Within PW91, CaAg (space group P4/mmm) (remark: doubtful: it includes the strain energy of another functional's geometry) is found to have an enthalpy of mixing ΔH_mix with respect to pure Fm-3m calcium and Fm-3m silver of -336.3 meV per atom.